amorphous HfO2 with 6.7 OH per nm², Cl atom (bonded to In, and to Hf of the surface) of intact adsorbed InCl3, coverage 0.84 per nm² by r2SCAN ΔSCF on r2SCAN+rVV10 geometries (remark: its lab check passed, but had no case like this; one small patch, and a learned potential made the glass) => Cl 2p3/2 BE (vs. E_vac of the adsorbate-free surface, one-point calibration to experiment) 203.27 eV
OH- and H-passivated Si(100)-2×1 (one of each per dimer, OH lining one side of the row and H the other), Cl atom (bonded to Si; one of 2 alike) of intact adsorbed SiCl2, surface coverage 0.85 nm⁻² by HSE06 ΔSCF on r2SCAN+rVV10 geometries (remark: its lab check passed, but had no case like this; the surface is metastable, as it has a lower form; at best metastable, as a reacted form is lower) => Cl 2p3/2 BE (vs. E_vac of the adsorbate-free surface, one-point calibration to experiment) 203.23 eV
adsorbate-free Cu(111), Cl atom (bonded to 3 Cu of the surface; one of 2 alike) of the adsorbed product of the step MoCl4* → MoCl3* + Cl* (earlier: MoCl5 dissociates at its bond to Cl), surface coverage 1.14 nm⁻² by r2SCAN ΔSCF on r2SCAN+rVV10 geometries (remark: its lab check passed, but had no case like this; the product may have lower forms) => binding energy of the Cl 2p3/2 photoemission line (zero at the Fermi level, calibrated using one measured line) 198.29 eV
clean InP(110) surface, Cl atom (bonded to In of the surface) of reacted SiCl4 (split into Cl3Si (on P) and Cl (on In)), surface coverage 0.68 nm⁻² by r2SCAN ΔSCF on r2SCAN+rVV10 geometries (remark: its lab check passed, but had no case like this; other products may be lower) => Cl 2p3/2 BE (vs. E_vac of the adsorbate-free surface, one-point calibration to experiment) 202.56 eV
bare TiN(100), Cl atom (bonded to Si, and to Ti of the surface; Cl-Si 2.17 Å, Cl-surface Ti 2.71 Å) of intact adsorbed SiMeCl3, coverage 0.86 per nm² by RPBE ΔSCF on r2SCAN+rVV10 geometries (remark: its lab check passed, but had no case like this; at best metastable, as a reacted form is lower) => binding energy of the Cl 2p3/2 photoemission line (zero at the Fermi level, calibrated using one measured line) 200.03 eV
bare NiAl(110), Cl atom (bonded to W, and to Al of the surface; Cl-W 2.47 Å, Cl-surface Al 2.34 Å; one of 2 alike) of intact adsorbed WCl6, coverage 1.08 per nm² by PBEsol ΔSCF on r2SCAN+rVV10 geometries (remark: its lab check passed, but had no case like this; partly dissociated, with a bond stretched by over 18%; may be in another magnetic state; at best metastable, as a reacted form is lower) => binding energy of the Cl 2p3/2 photoemission line (zero at the Fermi level, calibrated using one measured line) 198.82 eV
Al2O3 on As-terminated GaAs(001), added Cl atom (bonded to 1 Al at 2.32 Å; 0.2 Å into the GaAs from the interface) at an As dangling bond (backed by two Ga) with added Cl (charge 0; 0.5 Å into the GaAs from the interface) in a stack by HSE06 ΔSCF (remark: atoms' shifts narrowly missed their lab check; one small model of the interface; the passivant doesn't stay bonded at the defect; the defect has rebonded away from its first site) => Cl 2p3/2 BE referenced to the GaAs VBM (calibrated to a single experimental peak) 197.89 eV
OH-terminated AlN(0001) with H2O replacing OH on one in four of the top Al atoms, Cl atom (no bond to the surface; accepting 3 H bonds from O) of reacted SiH2Cl2 (split into ClH2Si (on O) and Cl (with no bond to the surface)), surface coverage 1.00 nm⁻² by r2SCAN ΔSCF on r2SCAN+rVV10 geometries (remark: its lab check passed, but had no case like this; the slab has an unscreened polarization field; the surface is metastable, as it has a lower form; the slab's own field lowers the top's lines by roughly 0.55 eV against the substrate's; other products may be lower) => Cl 2p3/2 BE (vs. E_vac of the adsorbate-free surface, one-point calibration to experiment) 202.33 eV
clean m-ZrO2(-111), Cl atom (bonded to Si, and to Zr of the surface) of intact adsorbed SiH2Cl2, surface coverage 0.75 nm⁻² by r2SCAN ΔSCF on r2SCAN+rVV10 geometries (remark: its lab check passed, but had no case like this; at best metastable, as a reacted form is lower) => Cl 2p3/2 BE (vs. E_vac of the adsorbate-free surface, one-point calibration to experiment) 204.43 eV
β-Si3N4(0001) with 6.0 NH2 and 6.0 NH per nm², Cl atom (in Cl3H5HfN3Ti; bonded to Ti; accepting 2 H bonds from N) of the adsorbed product of the step Hf-N-H* + TiCl4 → Hf-N-TiCl3* + HCl (earlier: HfCl4 binds at N-H and loses Cl as HCl, then NH3 replaces the grafted group's Cl with NH2, releasing HCl (three times)), coverage 0.67 per nm² by r2SCAN ΔSCF on r2SCAN+rVV10 geometries (remark: its lab check passed, but had no case like this; the product may have lower forms) => Cl 2p3/2 BE (vs. E_vac of the adsorbate-free surface, one-point calibration to experiment) 201.26 eV
bare C54-TiSi2(001), Cl atom (bonded to Mo, and to Ti of the surface; one of 3 alike) of intact adsorbed MoOCl4, coverage 0.64 per nm² by PBEsol ΔSCF on r2SCAN+rVV10 geometries (remark: its lab check passed, but had no case like this; the thin slab distorts; the surface is metastable, as it has a lower form; partly dissociated, with a bond stretched by over 18%; at best metastable, as a reacted form is lower) => binding energy of the Cl 2p3/2 photoemission line (zero at the Fermi level, calibrated using one measured line) 198.62 eV
bare Si0.5Ge0.5(100), with buckled dimers (p(2×2)), Cl atom (bonded to Si of the surface) of reacted BCl3 (split into BCl2 (on Ge) and Cl (on Si)), coverage 0.82 per nm² by HSE06 ΔSCF on r2SCAN+rVV10 geometries (remark: its lab check passed, but had no case like this; one random arrangement of the alloy; other products may be lower) => Cl 2p3/2 BE (vs. E_vac of the adsorbate-free surface, one-point calibration to experiment) 203.81 eV
fluorinated β-Ga2O3(010) with 2.9 terminal and 8.7 bridging F per nm², Cl atom (bonded to 2 Ga of the surface) of reacted HfCl4 (split into Cl3Hf (on F and Ga) and Cl (on Ga)), surface coverage 0.73 nm⁻² by PBEsol ΔSCF on r2SCAN+rVV10 geometries (remark: its lab check passed, but had no case like this; the surface is metastable, as it has a lower form; other products may be lower) => Cl 2p3/2 BE (vs. E_vac of the adsorbate-free surface, one-point calibration to experiment) 205.94 eV
TaN–monoclinic HfO2–TaN junction with all three layers (001)-oriented, added Cl atom (bonded to 1 Ta at 2.48 Å and 2 Hf at 2.52 to 2.56 Å; 2.2 Å into the monoclinic HfO2(001) from the electrode's outer plane) at Cl on O's site (2.2 Å into the monoclinic HfO2(001) from the electrode's outer plane) in a stack by PBEsol ΔSCF on r2SCAN geometries (remark: atoms' shifts narrowly missed their lab check; one small model of the interface; the stack has a lower, rebuilt form; the oxide's binding energies are probably too high) => Cl 2p3/2 CEBE (zero at EF, scale calibrated to one measured line) 200.81 eV
hydroxylated w-ZnO(0001) with a bridging OH coverage of 5.6 nm⁻², Cl atom (bonded to B, and to Zn of the surface; one of 2 alike) of intact adsorbed BCl3, surface coverage 0.92 nm⁻² by r2SCAN ΔSCF on r2SCAN+rVV10 geometries (remark: its lab check passed, but had no case like this; the slab has an unscreened polarization field; the slab's own field lowers the top's lines by roughly 0.2 eV against the substrate's; at best metastable, as a reacted form is lower; a bond of the surface opens) => Cl 2p3/2 BE (vs. E_vac of the adsorbate-free surface, one-point calibration to experiment) 201.70 eV
α-cristobalite SiO2(101) with 4.9 Cl per nm², surface Cl atom (bonded to Si, and to Al of the adsorbate; level with the adsorbate-free surface's top heavy atom) beside reacted AlMe2Cl (split into CH3AlCl2 (with Cl from the slab, on Cl) and CH3 (on Si)), coverage 0.61 per nm² by HSE06 ΔSCF on r2SCAN+rVV10 geometries (remark: its lab check passed, but had no case like this; other products may be lower) => Cl 2p3/2 BE (vs. E_vac of the adsorbate-free surface, one-point calibration to experiment) 206.56 eV
θ-TaN(0001), with a full layer of NH in the places of the next N, Cl atom (in Cl3Ta; bonded to Ta; accepting an H bond from N; Cl-Ta 2.39 Å; one of 2 alike) of the adsorbed product of the step N-TaCl4* + H → N-TaCl3* + HCl (earlier: TaCl5 binds at N-H and loses Cl as HCl), coverage 1.12 per nm² by PBEsol ΔSCF on r2SCAN+rVV10 geometries (remark: its lab check passed, but had no case like this; an idealized termination; the program warned about the relaxation's electronic state; the slab is probably too thin, so it may be 0.4 eV off; the product may have lower forms) => binding energy of the Cl 2p3/2 photoemission line (zero at the Fermi level, calibrated using one measured line) 198.07 eV
SiO2 layer on the (110) surface of silicon, added Cl atom (bonded to 1 Si at 2.03 Å; 2.4 Å into the amorphous SiO2 from the interface) at a Si dangling bond (backed by two O and one Si) with added Cl (charge 0; 1.8 Å into the amorphous SiO2 from the interface) in a stack by HSE06 ΔSCF (remark: atoms' shifts narrowly missed their lab check; one small model of the interface) => Cl 2p3/2 BE (vs. Si VBM, calibrated to one measured peak) 198.74 eV
adsorbate-free Ta(110), Cl atom (bonded to 3 Ta of the surface; one of 3 alike) of reacted SiCl4 (split into ClSi (on Ta) and 3 × Cl (on Ta)), surface coverage 0.81 nm⁻² by r2SCAN ΔSCF on r2SCAN+rVV10 geometries (remark: its lab check passed, but had no case like this; other products may be lower) => binding energy of the Cl 2p3/2 photoemission line (zero at the Fermi level, calibrated using one measured line) 199.63 eV
clean GaAs(110) surface, Cl atom (bonded to As of the surface) of reacted Cl2 (split into Cl (on As) and Cl (on Ga)), surface coverage 0.74 nm⁻² by HSE06 ΔSCF on r2SCAN+rVV10 geometries (remark: its lab check passed, but had no case like this; other products may be lower) => Cl 2p3/2 BE (vs. E_vac of the adsorbate-free surface, one-point calibration to experiment) 203.67 eV
bare Pnma-NiSi(010) (shortest cell edge along b), Cl atom (bonded to Al, and to Si of the surface) of intact adsorbed AlMeCl2, surface coverage 0.89 nm⁻² by PBEsol ΔSCF on r2SCAN+rVV10 geometries (remark: its lab check passed, but had no case like this; the thin slab distorts; the surface is metastable, as it has a lower form; at best metastable, as a reacted form is lower) => binding energy of the Cl 2p3/2 photoemission line (zero at the Fermi level, calibrated using one measured line) 199.48 eV
bare rutile TiO2(110), Cl atom (in ClMoO2; bonded to Mo) of reacted MoO2Cl2 (split into ClMoO2 (on O and Ti) and Cl (on Ti)), coverage 0.87 per nm² by r2SCAN ΔSCF on r2SCAN+rVV10 geometries (remark: its lab check passed, but had no case like this; other products may be lower) => Cl 2p3/2 BE (vs. E_vac of the adsorbate-free surface, one-point calibration to experiment) 205.43 eV
adsorbate-free Rh(111), Cl atom (bonded to Mo, and to Rh of the surface; one of 2 alike) of intact adsorbed MoOCl4, surface coverage 1.01 nm⁻² by RPBE ΔSCF on r2SCAN+rVV10 geometries (remark: its lab check passed, but had no case like this; at best metastable, as a reacted form is lower) => binding energy of the Cl 2p3/2 photoemission line (zero at the Fermi level, calibrated using one measured line) 198.34 eV
hydrogen-terminated diamond(111) with one H per top C atom, Cl atom (in ClMoO2; bonded to Mo) of the adsorbed product of the step C-H* + MoO2Cl2 → C-MoO2Cl* + HCl, surface coverage 1.14 nm⁻² by PBEsol ΔSCF on r2SCAN+rVV10 geometries (remark: its lab check passed, but had no case like this; the product may have lower forms; less sure, as electrons probably drifted into a level that the hole pulls down) => Cl 2p3/2 BE (vs. E_vac of the adsorbate-free surface, one-point calibration to experiment) 203.55 eV